First-principles data

- amorphous Si$_3$N$_4$ substrate covered with NH$_2$ at 4.3 per nm² and NH at 4.3 per nm², etch step (*N)Si(OH)3 + H2O(g) → *NH + Si(OH)4(g) (H2O breaking the last Si-N back bond, with a neighbouring group of the surface as the proton's relay; once the site has reacted with 2 H2O), at the Si that starts bonded to O at 1.62, O at 1.64, O at 1.64 and N at 1.75 Å, whose 1.75 Å bond breaks, 1.16 nm² cell: r2SCAN+rVV10 (remark: this method missed its lab check on barriers; its edge-sharing tetrahedra may be unusually reactive; one patch of a glass that a learned potential made; one site of one small amorphous model; the surface is metastable, as it has a lower form) intrinsic activation barrier (referenced to the adsorbed reactants) 1.38 eV, saddle-point energy relative to the separated-reactant asymptote 0.78 eV, E(TS) − E(adsorbed products) 1.72 eV, effective barrier (largest energy rise from an earlier to a later state along the pathway, including desorption) 1.38 eV
- bare (100) surface of MgO, ordered monolayer of the sulfonic acid C18H38O3S (R-SO3H → RSO3* + H*, R = octadecyl, H* on a surface anion), 3.79 molecules per nm², 1 per cell: rev-vdW-DF2 gauche defect count of the molecular tails 0 per cell, mean count of surface attachment bonds 2 per molecule, average O–Mg bond length (molecule–surface) 2.08 Å
- α-cristobalite SiO2(101) with 4.9 single silanols per nm², band of the Si-O stretch of OH bonded to Si (mixed with the motion of the slab's own bonds; bend of OH bonded to Si; the lower in wavenumber of 2 such; one mode per cell) at the reacting site after the step O-HfI3* + H2S → O-HfI2(SH)* + HI (earlier: HfI4 binds at O-H and loses I as HI), 1.6 nm² cell: rev-vdW-DF2 (remark: not checked against measurements; the product may have lower forms) IR intensity per cell with the field normal to the surface 47 km/mol
- 3C-GaP, gold on the gallium site (Au$_{\mathrm{Ga}}$), charge +1, spin 3/2, about Td symmetry, nucleus: Au with 4 P at 2.42 Å, part of the defect and with the most spin: HSE (remark: transition-metal guests' couplings missed their lab check; the ground state is unsure; the orbital term is left out, and may be large) ¹⁹⁷Au isotropic hyperfine coupling constant -59.7 MHz, axial hyperfine constant b of the ¹⁹⁷Au nucleus (where A∥ = a + 2b) 0.00 MHz